At the PBE+U level, monoclinic InCr2VO8 (No. 12) shows an E_form of -1.82 eV per atom.
According to PW91, monoclinic TaNbC2 (No. 8) (remark: doubtful: it includes the strain energy of another functional's geometry) has an E_form of -0.69 eV per atom.
According to MACE-MPA-0 (machine-learned potential), rhombohedral Ag5Ge2 (No. 166) has a lowest zone-center optical phonon frequency (negative if imaginary) of 50.08 cm-1.
According to PBEsol, hexagonal InBiS2 (No. 187) (at 6 GPa) has a lattice parameter a of 3.554 Å, a c-axis lattice parameter of 8.694 Å, a D_calc of 6.774 g/cm³, a mean distance to the closest neighbouring atom of 2.585 Å, a distance from bismuth to the closest atom in its first coordination shell of 2.739 Å and a longest Bi bond length in the first coordination shell of 2.739 Å.
According to PBEsol, rhombohedral Mn2Ni4MgSi (No. 166) has a density of states N(E) averaged over approximately EF ± 0.2 eV of 0.639 states/eV per atom, a DOS spin polarization near EF of -23.14 % and a maximum atom-resolved spin moment of 3.192 μB.
According to PBE, hcp hafnium has a ρ0λ within the basal plane of 15.12 10⁻¹⁶ Ω m², an out-of-plane (c-axis) ρλ product of 11.88 10⁻¹⁶ Ω m², a Hill-averaged Poisson ratio of 0.282, a polycrystalline P-wave velocity of 3.730 km/s, a transverse elastic wave velocity in the polycrystal of 2.057 km/s and a Debye temperature from elastic wave velocities of 241.3 K. In the lab, it shows a Poisson's ratio of 0.29 (298 K), a longitudinal speed of sound of 3840 m/s (polycrystal), a transverse speed of sound of 2000 m/s (hcp) and a Debye temperature of 248 K (calorimetric, from low-temperature specific heat, high-purity sample).
At the r2SCAN level, tetragonal MoFe2Al (No. 139) (-1.5% biaxial strain in the (001) plane) shows a density of states N(E) averaged over approximately EF ± 0.4 eV of 0.567 states/eV per atom, a maximum atom-resolved spin moment of 2.170 μB, a strain energy Es of 5.243 meV/atom and a ⟨σ∥⟩ (tension positive) of -4.361 GPa.
According to LDA, orthorhombic Ta3Nb5 (No. 47) (on the lattice of Ta3Mo5) has a density of states N(E) averaged over approximately EF ± 0.2 eV of 1.328 states/eV per atom.
At the PET-MAD-S 1.6 (machine-learned potential) level, trigonal Hg6SSe5 (No. 156) (on the lattice of Cd6SSe5) shows a G_VRH of 12.62 GPa, a VRH-averaged elastic modulus E of 35.21 GPa, a C11 of 73.57 GPa, a C12 of 49.89 GPa, a C13 of 42.77 GPa and a C33 of 85.38 GPa.
At the GLLB-SC level, B6As (R-3m) shows a reciprocal of the direction-averaged inverse hole effective mass of 0.651 m_0.
At the PET-OMAD-S (machine-learned potential) level, Sn2Pt2S7Se (Cm) shows a K0 of 41 GPa.
According to PBEsol, tetragonal thallium metaphosphate (No. 114) has a CBM effective mass of 0.57 m_0.
At the PBEsol level, an isolated sheet of CdPb5O6 (+0.5% uniaxial strain in its plane, at right angles to a shortest lattice vector) shows a strain energy Es of 0.014 meV/atom and an in-plane uniaxial stress (+ tensile, − compressive) of 0.044 N/m.
At the GW (G0W0@PBE) level, trigonal GaAlN2 (No. 156) (+2% biaxial strain in the (0001) plane) shows a computed band gap Eg of 3.70 eV.
At the GLLB-SC level, tetragonal CuAlGeSe4 (No. 82) shows a computed band gap Eg of 1.86 eV. Experimentally, CuAlGeSe4 (tetragonal) has a band gap of 2.25 eV.
At the LDA level, cubic CsTlBr3 (No. 225) (remark: doubtful: the gap is so narrow that the bands may be inverted) shows a reciprocal of the direction-averaged inverse hole effective mass of 0.520 m_0.